Computed values

TlTeS (space group No. 1) was studied in HSE, where its calculated energy gap equals 1.3 eV.
In the lab, AlPO4 (phase not stated) shows an optical gap of 8.1 eV. α-AlPO4 was studied in HSE, where its calculated energy gap equals 7.8 eV.
Within an optimally tuned hybrid with spin-orbit coupling, SnBrCl (space group Pnma) is found to have a calculated energy gap of 4.0 eV.
Within HSE, Sn3Ti16FeO40 (space group No. 1) is found to have a calculated energy gap of 1.8 eV.
Within HSE, MoIn24Si23O72 (space group No. 5) is found to have a calculated energy gap of 2.1 eV.
Ta5ScC5 (space group No. 12) was studied in r²SCAN, where its calculated energy gap equals 0.0 eV.
Within r²SCAN, Cd2Ag3Rb (space group No. 191) is found to have a calculated energy gap of 0.0 eV.
Within DD-r2SCANH with spin-orbit coupling, MoZrO5 (space group No. 15) is found to have a calculated energy gap of 4.9 eV.